- P63/mcm Nb5N6(0001) on F-43m InAs(111)A: r²SCAN+rVV10 (remark: this method failed a lab check: work of separation) ideal work of separation (W_sep) 1.56 J m⁻²
- CuAlO2(01-12) [R-3m]/CuGaO2(01-12) [R-3m] interface: r²SCAN+rVV10 with HSE06 band edges Ev(film) - Ev(substrate) 0.0863 eV, Ec(film) - Ec(substrate) 1.14 eV
- film of AuSn(10-10) [P6_3/mmc] on BaSnO3(100) [Pm-3m], coincidence cell 3: r²SCAN+rVV10 (remark: this method failed a lab check: work of separation) ideal work of separation (W_sep) 1.25 J m⁻²
- Au(111) [Fm-3m]/SnO2(100) [P4_2/mnm] interface, coincidence cell 3: r²SCAN+rVV10 with HSE06 band edges (remark: this method failed a lab check: a barrier's change between two metals on one substrate) φBn -0.200 eV, φBp 3.05 eV; vs measured: Au on SnO2: Schottky barrier for electrons 0.98 eV (298 K, photoresponse)
- film of TiN(100) [Fm-3m] on MgSb2O6(001) [P4_2/mnm]: r²SCAN+rVV10 shortest interatomic distance across the interface 1.71 Å, dipole-induced potential shift at the interface -2.18 eV
- BN(0001) [P6_3/mmc]/GeSb2Te4(0001) [R-3m] interface: r²SCAN+rVV10 with HSE06 band edges Ev(film) - Ev(substrate) -2.00 eV, Ec(film) - Ec(substrate) 3.29 eV
- film of PdTe2(0001) [P-3m1] on Li2Te(111) [Fm-3m]: r²SCAN+rVV10 (remark: this method failed a lab check: work of separation) ideal work of separation (W_sep) 0.334 J m⁻²
- Na3As(0001) [P6_3/mmc]/Na3P(0001) [P6_3/mmc] interface: r²SCAN+rVV10 with HSE06 band edges Ev(film) - Ev(substrate) 0.266 eV, Ec(film) - Ec(substrate) -0.175 eV
- film of TiCoSb(110) [F-43m] on Cs2PtCl6(110) [Fm-3m]: r²SCAN+rVV10 ideal work of separation (W_sep) 1.29 J m⁻², shortest interatomic distance across the interface 2.29 Å, dipole-induced potential shift at the interface -0.919 eV
- Ti5C2N [R-3m]: r²SCAN mean atomic volume 12.3 A^3/atom
- junction between Zn0.625Cd0.375Se and Cd0.4375Mg0.5625S0.875Se0.125, (001) orientation, at the in-plane lattice constant of Zn0.75Cd0.25Se: HSE06 + spin-orbit coupling Ec(second layer) - Ec(first layer) 0.283 eV, Ev(first layer) - Ev(second layer) 0.964 eV, calculated Eg(first layer) 1.84 eV, calculated Eg(second layer) 3.09 eV
- Fm-3m NaF(100) on I41/amd GdVO4(110): r²SCAN+rVV10 ideal work of separation (W_sep) 0.529 J m⁻², shortest interatomic distance across the interface 2.25 Å, dipole-induced potential shift at the interface -2.01 eV
- film of Sr2TiO4(001) [I4/mmm] on C(100) [Fd-3m]: r²SCAN+rVV10 shortest interatomic distance across the interface 1.27 Å
- junction between InAs0.75Sb0.25 and In0.125Al0.875Sb, (110) orientation, at the in-plane lattice constant of In0.125Al0.875Sb: HSE06 + spin-orbit coupling (remark: a layer has next to no gap) Ec(second layer) - Ec(first layer) 1.47 eV, Ev(first layer) - Ev(second layer) -0.00440 eV, calculated Eg(first layer) 0.0277 eV, calculated Eg(second layer) 1.49 eV
- monoclinic PtSn3O8 [P2/m, #10], partner: Au(111): r²SCAN work of adhesion at the interface with Au(111) calculated with the r2SCAN functional 0.37 J m⁻², ratio of work of adhesion to work of cohesion for the interface with Au(111) (DFT-r2SCAN) 0.21
- I-42d ZnSnP2(100) on I4/mmm Sr4As2O(001): r²SCAN+rVV10 ideal work of separation (W_sep) 0.719 J m⁻², shortest interatomic distance across the interface 2.26 Å, dipole-induced potential shift at the interface 1.92 eV
- Pnma Ni2Si(101) on P63/mmc Li3As(0001): r²SCAN+rVV10 with HSE06 band edges (remark: this method failed a lab check: a barrier's change between two metals on one substrate) φBn 0.0765 eV, φBp 1.01 eV
- P-3m1 Mg3Sb2(0001) on Pnma MoO3(100): r²SCAN+rVV10 with HSE06 band edges Ev(film) - Ev(substrate) 3.20 eV, Ec(film) - Ec(substrate) 0.515 eV
- film of Ca3BiN(110) [Pm-3m] on AlAs(110) [F-43m]: r²SCAN+rVV10 ideal work of separation (W_sep) 0.635 J m⁻², shortest interatomic distance across the interface 2.89 Å, dipole-induced potential shift at the interface -1.94 eV
- film of Ta2C(0001) [P-3m1] on GaN(0001)A [P6_3mc], coincidence cell 2: r²SCAN+rVV10 shortest interatomic distance across the interface 2.07 Å, dipole-induced potential shift at the interface -0.327 eV
- film of RbCl(100) [Fm-3m] on MoTe2(0001) [P6_3/mmc]: r²SCAN+rVV10 ideal work of separation (W_sep) 0.212 J m⁻², shortest interatomic distance across the interface 3.74 Å, dipole-induced potential shift at the interface -0.294 eV
- film of RuAl(100) [Pm-3m] on SnO2(100) [P4_2/mnm], coincidence cell 2: r²SCAN+rVV10 (remark: this method failed a lab check: work of separation) ideal work of separation (W_sep) 2.72 J m⁻²
- Y3NiIr2Al3 [P-62m]: r²SCAN formation energy per atom -0.84 eV atom⁻¹
- Ba3Be on amorphous HfSiO4: r²SCAN (remark: a learned potential made the glass) workfunction of the detached gate metal 2.31 eV